Computed values

| formula | symmetry | system | functional | remark | result |
|---|---|---|---|---|---|
| iridium | Fm-3m | free-standing (100) slab, 1.16 nm thick,, 6 atomic layers, with 6.7 Cl atoms/nm² adsorbed in an ordered layer on the top face, 300 K, current along [001] | RPBE on rescaled r²SCAN geometries | not checked against measurements | ballistic conductance per unit width for a Fermi level shift of -0.2 eV 21.5 G₀/nm; ballistic conductance per unit width for a Fermi level shift of -0.1 eV 20.2 G₀/nm; ballistic conductance per unit width for a Fermi level shift of +0.1 eV 19.1 G₀/nm; ballistic conductance per unit width for a Fermi level shift of +0.2 eV 18.8 G₀/nm |
| Co | P63/mmc | free-standing 1.78 nm thick (0001) film, 9 atomic layers, 300 K, current along [11-20] | r²SCAN on rescaled PBEsol geometries | not checked against measurements | ballistic conductance per unit width for a Fermi level shift of -0.2 eV 22.6 G₀/nm; ballistic conductance per unit width for a Fermi level shift of -0.1 eV 23.6 G₀/nm; ballistic conductance per unit width for a Fermi level shift of +0.1 eV 25.6 G₀/nm; ballistic conductance per unit width for a Fermi level shift of +0.2 eV 25.5 G₀/nm |
| nickel monoaluminide | Pm-3m | free-standing (100) slab, 0.72 nm thick,, 5 atomic layers, both faces Al-terminated, with 6.1 N atoms/nm² adsorbed in an ordered layer on the top face, 300 K, current along [010] | PBEsol on rescaled r²SCAN geometries | not checked against measurements | ballistic conductance per unit width 7.63 G₀/nm; ballistic conductance per unit cross-sectional area 0.826 ×10¹⁵ S/m²; specific ballistic conductance (G/A) divided by its bulk value 0.831; conductivity relative to bulk at the same constant relaxation time 0.689 |
| copper | Fm-3m | free-standing (111) slab, 1.86 nm thick,, 9 atomic layers, with 9 N atoms/nm² adsorbed in an ordered layer on the top face, 300 K, current along [10-1] | PBEsol on rescaled r²SCAN geometries | not checked against measurements | ballistic conductance per unit width for a Fermi level shift of -0.2 eV 18.7 G₀/nm; ballistic conductance per unit width for a Fermi level shift of -0.1 eV 18.8 G₀/nm; ballistic conductance per unit width for a Fermi level shift of +0.1 eV 19.1 G₀/nm; ballistic conductance per unit width for a Fermi level shift of +0.2 eV 18.9 G₀/nm |